Ba3P6O6N8 in P-3, (11-21) surface, ending in N over P, from the bulk band edges; r2SCAN meta-GGA; CBM depth below vacuum: 0.91 eV
α-FeP4(010) surface in P21/c, terminated by half a layer of Fe, with 2 P, 2 P and Fe beneath, from the bulk band edges; r2SCAN meta-GGA; CBM depth below vacuum: 4.16 eV
In2TeS2(001) surface in I41md, terminated by half a layer of In, with 2 S beneath, from the bulk band edges; r²SCAN+rVV10; CBM depth below vacuum: 4.13 eV
DyAgSe2(100) surface in I41md, DyAgSe2-terminated, with DyAgSe2 beneath, from the bulk band edges; r2SCAN meta-GGA (remark: 4f levels left out); CBM depth below vacuum: 3.20 eV
Rb3NaTiO4(10-1) surface in P21/c, Na-terminated, with Rb beneath, from the bulk band edges; r2SCAN meta-GGA; CBM depth below vacuum: 0.00 eV
CoC8O4F4·4H2O(011) surface in P-1, F-terminated, with H beneath, from the bulk band edges; HSE06 hybrid DFT; CBM depth below vacuum: 2.96 eV
In4Te3(010) surface in Pnnm, Te-terminated, with In, In and Te beneath, from the bulk band edges; HSE06 hybrid DFT; CBM depth below vacuum: 4.06 eV
NaEu(C2O4)(SO3)·3H2O(01-1) surface in P-1, terminated by half a layer of H, with H beneath, from the bulk band edges; HSE06 hybrid DFT; CBM depth below vacuum: 4.87 eV
KGaCr2O8(100) surface in C2/m, O-terminated, with O and Cr beneath, from the bulk band edges; r2SCAN meta-GGA; CBM depth below vacuum: 6.14 eV
Mg2Al4Si5O18(110) surface in Cccm, terminated by half a layer of Al2Si2, with 4 O beneath, from the bulk band edges; HSE06 hybrid DFT; CBM depth below vacuum: 1.60 eV
Cu3PSe4(101) surface in I-42m, terminated by half a layer of Cu, with Se and Cu beneath, from the bulk band edges; r2SCAN meta-GGA; CBM depth below vacuum: 4.35 eV
Na4UO5(110) surface in I4/m, Na-terminated, with O beneath, from the bulk band edges; HSE06 hybrid DFT; CBM depth below vacuum: 1.25 eV
NaMnF4(001) surface in P21/c, F-terminated, with F and NaMn beneath, from the bulk band edges; r²SCAN+U; CBM depth below vacuum: 5.04 eV
Sr4Nb2O9 in P63/m, (0001) surface, ending in half a plane of Sr over 3 O, from the bulk band edges; HSE06 hybrid DFT; CBM depth below vacuum: -0.79 eV
Sr2Sn(Se4)(OH)6·6H2O(010) surface in P-1, H-terminated, with half a layer of O and H beneath, from the bulk band edges; r²SCAN+rVV10; CBM depth below vacuum: 4.09 eV
Sr2Ni(SeO3)3(010) surface in P-1, O-terminated, with SrSe beneath, from the bulk band edges; HSE06 hybrid DFT; CBM depth below vacuum: 1.30 eV
Rb4CdBr6(10-11) surface in R-3c, Rb-terminated, with Br beneath, from the bulk band edges; HSE06 hybrid DFT; CBM depth below vacuum: 2.26 eV
In2Ti2O7 in C2/m, (111) surface, ending in O over O and In, from the bulk band edges; HSE06 hybrid DFT; CBM depth below vacuum: 3.03 eV
Ag2MnCr2Se6 in C2/m, (001) surface, ending in half a plane of Ag over 3 Se, from the bulk band edges; HSE06 hybrid DFT; CBM depth below vacuum: 3.79 eV
BiMgVO5 in P21/c, (010) surface, ending in O over O, from the bulk band edges; r2SCAN meta-GGA; CBM depth below vacuum: 4.70 eV
C4H8Li2O8(010) surface in P-1, terminated by half a layer of H, with half a layer of Li, O, half a layer of H and O beneath, from the bulk band edges; r²SCAN+rVV10; CBM depth below vacuum: 0.62 eV
K2(OH)Br(100) surface in P21/m, H-terminated, with Br beneath, from the bulk band edges; r2SCAN meta-GGA; CBM depth below vacuum: 1.22 eV
ZnBeSe2(30-1) surface in Cm, Se-terminated, with Zn2Be2Se3 beneath, from the bulk band edges; HSE06 hybrid DFT; CBM depth below vacuum: 2.75 eV
Ba2La3Si3O12F in P63/m, (0001) surface, ending in half a plane of Ba over 3 O, La3Si3O6F, 3 O, 2 Ba and 3 O, from the bulk band edges; r2SCAN meta-GGA; CBM depth below vacuum: 0.34 eV
Sm2SCl4(311) surface in C2/c, terminated by half a layer of Cl, with half a layer of Cl and SCl beneath, from the bulk band edges; HSE06 hybrid DFT (remark: 4f levels left out); CBM depth below vacuum: 3.12 eV
PtSnS(120) surface in Pca21, Pt-terminated, with Sn2S2 beneath, from the bulk band edges; r2SCAN meta-GGA; CBM depth below vacuum: 4.66 eV
CsCdAuS2(241) surface in Cmme, S-terminated, with Cs beneath, from the bulk band edges; HSE06 hybrid DFT; CBM depth below vacuum: 2.05 eV
calcite CaCO3 in R-3c, (10-14) surface, ending in O over CaCO, from the bulk band edges; HSE06 hybrid DFT; CBM depth below vacuum: 0.35 eV
NaTb(SO4)2·H2O(11-20) surface in P3121, terminated by 2 H, with O (out of 3 O) and 2 O beneath, from the bulk band edges; r2SCAN meta-GGA (remark: 4f levels left out); CBM depth below vacuum: 0.84 eV
Mg3NF3(100) surface in Pm-3m, Mg2NF-terminated, with MgF2 beneath, from the bulk band edges; r2SCAN meta-GGA; CBM depth below vacuum: 0.73 eV
Zr3N4(101) surface in Pnma, ZrN-terminated, with N beneath, from the bulk band edges; r2SCAN meta-GGA; CBM depth below vacuum: 3.33 eV
La5Si3N9 in Cmce, (110) surface, ending in half a plane of La4N4 over La, from the bulk band edges; HSE06 hybrid DFT; CBM depth below vacuum: -0.01 eV